Calculated properties

Formula, System, Method, Remark, Result
the product complex of the gas-phase abstraction Ir(Me-amd)(CO)2 + OH → Ir(CH3NC(CH3)NCH2)(CO)2 + H2O, "doublet; Me-amd: N,N'-dimethylacetamidinate", r²SCAN-D4//ωB97X-D3(BJ), not checked against measurements, enthalpy at 298 K with respect to the infinitely separated reactants -159.1 kJ mol⁻¹
amorphous indium gallium oxide with an atomic In:Ga ratio of 1:2, "O atom (bonded to 2 In and 2 Ga; 3.93 Å from the defect) at interstitial H (charge +1; as a hydroxyl; nearest metals Ga at 2.5 Å, Ga at 2.6 Å, Ga at 2.8 Å, Ga at 2.9 Å and In at 3.1 Å)", LAK on r²SCAN geometries, such values missed their lab check; a learned potential made the glass; includes a lasting rearrangement of the glass, nuclear quadrupole coupling constant C_Q of ¹⁷O -1.87 MHz
amorphous gallium zinc oxide with an atomic Ga:Zn ratio of 1:1, "Ga atom (bonded to 5 O; to 4 O without the defect; 3.43 Å from the defect) at interstitial H (charge -1; as H on metal; nearest metals Ga at 1.6 Å, Ga at 2.5 Å, Zn at 2.7 Å, Ga at 2.8 Å and Zn at 3.0 Å)", DFT (r2SCAN), such values missed their lab check; a learned potential made the glass; usually not the lowest form at this charge; includes a lasting rearrangement of the glass, quadrupole interaction constant C_Q of the ⁷¹Ga nucleus -21.3 MHz; electric-field-gradient (EFG) asymmetry η 0.88
MoSi2 (moly disilicide), "step along [3-31] on the (110) surface, C11b structure, unreconstructed, one-layer-high step edge", r²SCAN+rVV10 on rescaled PBEsol geometries, this method missed its lab check, line energy of an isolated step (extrapolated from terraces 3.4 to 10.2 Å wide) 136.7 meV/Å